{"formula": "bilayer of GaSe-type GaInS2 (S-In-Ga-S from the bottom) on HfSe2 in AbC BccB stacking", "case": "atomic planes listed from the bottom, A/B/C for anions, layers strained to share one in-plane unit cell", "xc": "LDA", "remark": "not checked against measurements", "energy relative to AbC AbbA stacking [meV per unit cell]": 20.83, "vertical separation between the closest atomic planes of neighboring layers [Å]": 2.987, "ΔV (top vacuum − bottom vacuum) [mV]": 318.9, "interlayer shear frequency ω_S in the rigid-layer model [cm^-1]": 11.0, "interlayer breathing frequency ω_LB in the rigid-layer model [cm^-1]": 28.8}
{"formula": "parallel bilayer of GaSe-type AlSe on HfSe2 midway between AbC AbbA and AbC BccB stacking", "case": "atomic planes listed from the bottom, A/B/C for anions, layers strained to share one in-plane unit cell", "xc": "optB86b-vdW", "remark": "not checked against measurements; sensitive to the choice of valence shells", "energy relative to AbC AbbA stacking [meV per unit cell]": 22.05, "vertical separation between the closest atomic planes of neighboring layers [Å]": 3.279}
{"formula": "a bilayer of GaSe-type GaInS2 (S-Ga-In-S from the bottom) on PtSe2 in AbC BccB stacking", "case": "sites lettered from the bottom, anions in capitals, strained to a common lattice", "xc": "r2SCAN+rVV10", "remark": "not checked against measurements", "energy relative to AbC AbbA stacking [meV per unit cell]": 2.25, "vertical separation between the closest atomic planes of neighboring layers [Å]": 3.182, "ΔV (top vacuum − bottom vacuum) [mV]": -365.8, "interlayer shear frequency ω_S in the rigid-layer model [cm^-1]": 13.6, "interlayer breathing frequency ω_LB in the rigid-layer model [cm^-1]": 26.5, "sheet density of electrons donated by the lower layer to the upper layer [×10¹² cm⁻²]": -1.60}